Calculated properties

PET-OMAD-S+D3(BJ) (machine-learned potential) gives monoclinic As₇Ca₅P [Cm] a shear modulus (Hill average) of 35.33 GPa, a Young's modulus (Hill average) of 87.22 GPa, a highest zone-centre vibration of the computed cell of 380.1 cm⁻¹, an energy of mixing from Ca5P8 and Ca5As8 in the C2/m structure of -8.792 meV/atom, a Poisson's ratio (Hill average) of 0.234 and a longitudinal speed of sound in a polycrystal of 4.926 km/s.
PET-OMat-S (machine-learned potential) predicts that LaTaN2Se [P4mm] (remark: without LO-TO splitting) has a top optical phonon of 564 cm-1.
M06-HF gives Cs3NbO4 [Imm2] a theoretical band gap of 10.69 eV.
PET-OMAD-S+D3(BJ) (machine-learned potential) gives tetragonal Ca₅Se₄Te [I4/m] a shear modulus (Hill average) of 33.52 GPa, a Young's modulus (Hill average) of 82.67 GPa, an elastic constant C11 of 115.8 GPa, an elastic constant C12 of 26.00 GPa, an elastic constant C13 of 13.58 GPa and an elastic constant C33 of 126.8 GPa.
hybrid DFT (HSE06) predicts that tetragonal AuHfPt₂ [I4/mmm] (biaxial ε∥ = +1%, (001) plane) has a density of states within about 0.2 eV of the Fermi level of 0.235 states/eV per atom, a mean Fermi velocity of 8.326 10⁵ m/s, an energy relative to the unstrained cell of 3.074 meV/atom and a mean in-plane stress, positive in tension of 2.864 GPa.
hybrid DFT (HSE06) gives Cs2CoClF5 [I4mm] (remark: doubtful) an energy of formation of -2.25 eV/atom.
hybrid DFT (HSE06) predicts that monoclinic strontium diazenide [C2/c] has a lowest optical phonon at the zone centre (negative if imaginary) of 107.3 cm⁻¹.
PET-OMat-S (machine-learned potential) predicts that Pd3In [R-3m] has a highest zone-centre vibration of the computed cell of 187.8 cm⁻¹.